Simulation summary

Within r²SCAN+rVV10, Bi3AsTe3S3 (#160) is found to have an effective mass of electrons in the (001) plane of 0.23 m₀ and an electron effective mass along [001] of 0.56 m₀.
U3Na4S8 (#166) was studied in r²SCAN+rVV10, where its energy above the ground-state hull equals 75 meV atom⁻¹, its energy of cohesion equals 4.78 eV/atom, its ρ equals 4.50 g/cm³ and its spin-orbit-corrected formation energy per atom equals -1.643 eV/atom.
Within DFT-HSE06, CuCaBaS3 (#12) is found to have a theoretical min. direct gap of 0.86 eV.
Within r²SCAN+U, Cr2MnCuO6 (#1) is found to have a magnitude of the Mn quadrupole coupling constant of 19.7 MHz and a highest-frequency Mn NQR line of 5.75 MHz.
TiCu2Si2 (I4/mmm) was studied in DFT-r2SCAN, where its product of resistivity and electron mean free path along the least favourable axis equals 39.3 ×10⁻¹⁶ Ω m².
PrLiGe (#189) was studied in DFT-r2SCAN, where its volume-specific absorption cross-section σ_abs/V of a small sphere in H₂O (400–700 nm) equals 14 μm²/μm³ and its volume-specific absorption cross-section σ_abs/V of a small sphere in H₂O (700–1350 nm) equals 3.2 μm²/μm³.
InRu5Ti4 (#123) was studied in DFT-r2SCAN, where its titanium 3d density of states at the Fermi energy per eV per titanium atom equals 0.17, its ruthenium 4d density of states at the Fermi energy per eV per ruthenium atom equals 0.16, its indium 5s density of states at the Fermi energy per eV per indium atom equals 0.006 and its indium 5p density of states at the Fermi energy per eV per indium atom equals 0.16.
Within r²SCAN+rVV10, C6H8N4S (#15) is found to have a closest H–N contact distance of 1.02 Å, a closest C–H contact distance of 1.08 Å, a closest C–N contact distance of 1.33 Å and a closest C–S contact distance of 1.69 Å.
Y2GeTe (#160) was studied in r²SCAN+rVV10, where its theoretical band gap equals 0.00 eV.
BiRhBaSb (#63) was studied in r²SCAN+rVV10, where its real dielectric function ε1(633 nm) equals -1.1 and its imaginary part of the dielectric constant at a wavelength of 633 nm equals 14.
SrNb4O6 (P4/mmm) was studied in DFT-r2SCAN, where its strontium 4d density of states at the Fermi energy per eV per strontium atom equals 0.028, its niobium 4d density of states at the Fermi energy per eV per niobium atom equals 0.47 and its oxygen 2p density of states at the Fermi energy per eV per oxygen atom equals 0.044.
Al6Au12Ag (#148) was studied in DFT-r2SCAN, where its closest Au–Al contact distance equals 2.52 Å and its closest Ag–Au contact distance equals 2.89 Å.